Calculated properties

Within DFT (PBE), MgZn3O4 (Pm-3m) is found to have a shear modulus (Hill average) of 74.27 GPa, a Young's modulus (Hill average) of 193.3 GPa, a highest zone-centre vibration of the computed cell of 456.2 cm⁻¹, an energy of mixing from ZnO and MgO in the Fm-3m structure of -4.056 meV/atom, a Poisson's ratio (Hill average) of 0.301 and a longitudinal speed of sound in a polycrystal of 6.675 km/s.
CdHgSTe (R3m) was studied in Stillinger-Weber (force field), where its shear modulus (Hill average) equals 20.71 GPa, its Young's modulus (Hill average) equals 54.72 GPa, its elastic constant C11 equals 79.90 GPa, its elastic constant C12 equals 38.34 GPa, its elastic constant C13 equals 34.34 GPa and its elastic constant C33 equals 85.66 GPa.
Within PET-MAD-S 1.6 (machine-learned potential), Ga2BSbP2 (P1) is found to have a shear modulus (Hill average) of 61.92 GPa, a Young's modulus (Hill average) of 149.5 GPa, a highest zone-centre vibration of the computed cell of 628.9 cm⁻¹, an energy of mixing from Ga2BP3 and Ga2BSb3 in the Cc structure of 80.35 meV/atom, a Poisson's ratio (Hill average) of 0.208 and a Vickers hardness (empirical estimate) of 9.349 GPa.
K2Pd3Te4 (Fddd) was studied in MACE-MPA-0 (machine-learned potential), where its shear modulus (Hill average) equals 4.33 GPa, its Young's modulus (Hill average) equals 12.06 GPa, its highest zone-centre vibration of the computed cell equals 181.2 cm⁻¹, its Poisson's ratio (Hill average) equals 0.393, its longitudinal speed of sound in a polycrystal equals 2.118 km/s and its transverse speed of sound in a polycrystal equals 0.889 km/s.